{"compound": "baddeleyite (zirconium(IV) oxide)", "system": "H–H complex (H(i)–H(i)), charge -1, spin 1/2, about C1 symmetry, nucleus: Zr with 7 O at 2.05 to 2.28 Å, 5.72 Å from the atom with the most spin", "method": "DD-PBE0 on HSE06 geometries", "remark": "hardly checked against measurements for such a metal; this charge is never the stable one; much of the isotropic part may be the PAW potential's error; the isotropic part is numerically unsure by about 3 MHz; the orbital term is left out, and may be large; the isotropic part lacks core polarization", "isotropic ⁹¹Zr hyperfine coupling a [MHz]": -6.50}
{"compound": "hafnium zirconate (HfZrO4)", "space_group": "Pc", "system": "interstitial H, polar orthorhombic phase, Hf and Zr in alternate (001) planes, charge 0, spin 1/2, about C1 symmetry, nucleus: Zr with 7 O at 2.05 to 2.25 Å, 3.53 Å from the atom with the most spin", "method": "HSE06", "remark": "hardly checked against measurements for such a metal; this charge is never the stable one; much of the isotropic part may be the PAW potential's error; the isotropic part is numerically unsure by about 3 MHz; the orbital term is left out, and may be large; the isotropic part lacks core polarization", "isotropic ⁹¹Zr hyperfine coupling a [MHz]": -12.4}